First-principles data

TiNb2Au [P4mm] was studied in r²SCAN, where its bulk modulus B equals 164 GPa.
Within r²SCAN, Sr₄Ga₂O₇ [P2₁/c] is found to have a bulk modulus B of 75 GPa.
Within r²SCAN, Cu₂MnSb [P4/mmm] is found to have a bulk modulus B of 98 GPa.
YTi₂Ga₂ [I4/mmm] was studied in r²SCAN, where its bulk modulus B equals 92 GPa.
Within r²SCAN, NiPtAl₂ [Fm3̄m] is found to have a bulk modulus B of 191 GPa.
Within r²SCAN+rVV10, La2YScSe6 [P21/c] is found to have a bulk modulus B of 64 GPa.
Within r²SCAN, V₅Se₂S₆ [C2/m] is found to have a bulk modulus B of 71 GPa.
ErPdGa2 [Cmcm] was studied in r²SCAN, where its bulk modulus B equals 111 GPa.
cubic RbCdF3 [Pm-3m] was studied in r²SCAN, where its bulk modulus B equals 66 GPa. Measurements on it find a bulk modulus of 61.4 GPa (perovskite (cubic), 298 K, adiabatic, ultrasonic pulse).
Within r²SCAN, CaYCuSi₃ [Fmmm] is found to have a bulk modulus B of 88 GPa.
ScPS4 [P21/c] was studied in r²SCAN+rVV10, where its bulk modulus B equals 26 GPa.
C₁₄H₁₁ClF₃N [P1̄] was studied in r²SCAN+rVV10, where its bulk modulus B equals 13 GPa.
La₂Pd₆AuB [C2/m] was studied in r²SCAN, where its bulk modulus B equals 104 GPa.
VH2 [I4/mmm] was studied in r²SCAN, where its bulk modulus B equals 124 GPa.
Within r²SCAN, Sm(OH)2Cl [Pnma] is found to have a bulk modulus B of 53 GPa.
olivine-type NaYGeO₄ was studied in r²SCAN, where its bulk modulus B equals 96 GPa.
Ag₂HgSnS₄ [I4̄2m] was studied in r²SCAN+rVV10, where its bulk modulus B equals 61 GPa.
La2AgZn3Ge4 [P-4m2] was studied in r²SCAN, where its bulk modulus B equals 82 GPa.
Y₂SbS [R3̄m] was studied in r²SCAN+rVV10, where its bulk modulus B equals 80 GPa.
Within r²SCAN+U, MnTa₃(PO₄)₆ [P1] is found to have a bulk modulus B of 62 GPa.
Sc₄MgIr₂Cu [R3̄m] was studied in r²SCAN, where its bulk modulus B equals 120 GPa.
Sr₂ScRuO₆ [C2/m] was studied in r²SCAN, where its bulk modulus B equals 166 GPa.
Within r²SCAN, ScNbSi₂O₈ [I4̄m2] is found to have a bulk modulus B of 231 GPa.
CaMg₁₄CoO₁₆ [P4/mmm] was studied in r²SCAN+U, where its bulk modulus B equals 162 GPa.